crystal, symmetry, system, functional, remark, result
Ni2 Si1, "Pnma, No. 62", "Ru dissolved, rich limits set by the pure elements or spontaneous vacancies, ignoring other compounds", optB86b-vdW on r²SCAN geometries, not checked against measurements, "activation energy for interstitial diffusion at equilibrium under Ni-rich conditions, referenced to the most stable site 4.62 eV; activation energy for interstitial diffusion at equilibrium under Si-rich conditions, referenced to the most stable site 5.43 eV"
H3PO4-assisted hydrolysis of the Ge–Si bond in the SiGe cluster model Ge(SiH3)3-SiH3 in aqueous solution, -, "3 further explicit waters, etchant at 1 mol/L, direct path with no adduct", ωB97M-V/C-PCM//B3LYP-D4, this method missed its lab check, "G_rel of the reactant complex (RC) at 25 °C, with the infinitely separated reactants set to zero 44.2 kJ mol⁻¹; G(TS) − G(separated reactants) at 25 °C for forming Ge-O, breaking Ge-Si and transferring H 205.1 kJ mol⁻¹; free energy of the product complex with respect to the isolated reactants at 25 °C 59.8 kJ mol⁻¹"
diamond cubic Si, Fd-3m, "Au on Si's site next to Ga on Si's site, charge -1, spin 1/2, about Cs symmetry, nucleus: Si with 4 Si at 2.35 to 2.37 Å, 2.36 Å from the atom with the most spin, mean of 2 alike", PBEsol on HSE06 geometries, -, Voronoi spin population of the atom 0.037 electrons
SiHCl3* scission to SiHCl2* + Cl* on Si-terminated ZrSi2 (021) (axis convention c < a < b), -, -, harmonic transition-state theory on rev-vdW-DF2, this method missed its lab check on barriers; the saddle is mainly another motion than the bond's breaking, log10 of the forward rate coefficient in s⁻¹ at 200 °C 9.0; log10 of the forward rate coefficient in s⁻¹ at 300 °C 9.5; log10 of the forward rate coefficient in s⁻¹ at 400 °C 9.9; log10 of the backward rate constant in site⁻¹ s⁻¹ at 300 °C and unit coverages -3.7; log10 of the reactive uptake coefficient per gas-surface collision at T = 300 °C -3.3
InGaZnO4 in a low-density amorphous state at 4.75 g/cm³, -, "In atom (bonded to 5 O; 3.60 Å from the defect) at an O vacancy with one H 4.1 Å away (charge +1; as H on metal; the missing O was bonded to 2 Ga and 1 Zn; the metals nearest to the vacant site are Zn at 2.0 Å, Ga at 2.5 Å, Ga at 3.3 Å, In at 3.6 Å and In at 3.7 Å)", DFT (r2SCAN), "such values missed their lab check, which had only other elements; a learned potential made the glass; includes a lasting rearrangement of the glass", ¹¹⁵In nuclear quadrupole coupling constant (C_Q) 88 MHz; electric field gradient asymmetry parameter 0.61
amorphous indium-zinc oxide (1:3 In:Zn), -, "O atom (bonded to 4 Zn at 1.91 to 1.99 Å), defect-free, quenched sample 7", HSE06 on r²SCAN geometries, such values missed their lab check; a learned potential made the glass, ¹⁷O C_Q 3.10 MHz
reaction Al(CH3CH(CH2)CH3)2(Me-amd)* → Al(CH3CH(CH2)CH3)2* + Me-amd* on Al-terminated Ni2Al3(10-11), -, "Me-amd: N,N'-dimethylacetamidinate", r²SCAN+rVV10//rev-vdW-DF2, the same calculation in rev-vdW-DF2 missed its lab check, Ea from the adsorbed reactant 0.47 eV; TS energy vs. gas-phase reactant -2.02 eV
the reaction Ru(Me-amd)2(CO)2* → Ru(CH3NC(CH3)NCH2)(Me-amd)(CO)2* + H* on Ru(10-15) precovered with 11.8 H per nm², -, "1.69 nm² cell, Me-amd: N,N'-dimethylacetamidinate", RPBE//rev-vdW-DF2, an adsorbed state may be short-lived, Ea from the adsorbed reactant 0.96 eV
Ni1 Si2, "Fm-3m, No. 225", "gold atom occupying a nickel lattice site, rich limits set by the pure elements or spontaneous vacancies, ignoring other compounds", DFT (r2SCAN), not checked against measurements, "Au impurity formation energy in the Ni-rich limit, referenced to bulk Au 2.20 eV; Au impurity formation energy in the Si-rich limit, referenced to bulk Au 1.86 eV"
Ni(acac)2 + SiH2Cl2 → Ni(SiHCl2)(acac) + Hacac (gas-phase silylation), -, "Hacac: acetylacetone (enol), acac: acetylacetonate", ωB97M-V//ωB97X-D3(BJ), not checked against measurements; the saddle lies below the separated products; a ground state's spin is unsure, "Δ‡H at 298 K (triplet PES, referenced to separated reactants) 123.9 kJ mol⁻¹"
α-cristobalite SiO2 (101) with silanol number αOH = 4.9 nm⁻² (single silanols), -, "surface O atom (bonded to H and Si, and to In of the adsorbate; donating an H bond to O; 0.1 Å below the adsorbate-free surface's top heavy atom) beside the adsorbed product of the step O-InCl2* + Sb(SiMe3)3 → O-InCl(Sb(SiMe3)2)* + SiMe3Cl (earlier: InCl3 monomer binds at O-H and loses Cl as HCl), coverage 0.61 per nm²", r²SCAN ΔSCF on r²SCAN+rVV10 geometries, "its lab check passed, but had no case like this; the product may have lower forms; less sure, as electrons probably drifted into a level that the hole pulls down", "O 1s core-level binding energy (CLBE, from the surface's pre-adsorption vacuum level, aligned to one measured peak) 539.14 eV; binding energy offset of the oxygen 1s photoemission peak from the substrate's own peak 1.17 eV; final-state (screening) contribution to the O 1s binding energy shift from the substrate line -0.12 eV"
bare m-ZrO2(-111) surface, -, "Br atom (in Br3Si; bonded to Si; one of 2 alike) of reacted SiBr4 (split into Br3Si (on O and Zr) and Br (on Zr)), coverage 0.75 per nm²", HSE06 ΔSCF on r²SCAN+rVV10 geometries, "its lab check passed, but had no case like this; other products may be lower", "Br 3d5/2 core-level binding energy (CLBE, from the surface's pre-adsorption vacuum level, aligned to one measured peak) 75.79 eV"